Calculated properties

[B1WC] Cd2HgS2Te (space group Imm2, orthorhombic), +3% isotropic strain within the (010) plane: computed lowest direct band-gap energy E_dir = 0.890 eV
[AM05] SrBaSSe (space group R3m, rhombohedral): computed lowest direct band-gap energy E_dir = 2.651 eV
[DSH] BaZnOS (barium zinc oxysulfide) (space group Cmcm, orthorhombic): computed lowest direct band-gap energy E_dir = 4.416 eV
[DFT-PBEsol] Cd2AsI (space group I-42d, tetragonal), at p = 1 GPa: computed lowest direct band-gap energy E_dir = 0.643 eV